Computed values

Formula  Space group  Case  Theory  Defect formation enthalpy ΔHf [eV]
C3Se2Cl4  #11  neutral selenium monovacancy (V_{Se}), 36-atom cell, from the pure elements  r2SCAN+D3(BJ)-ATM  1.95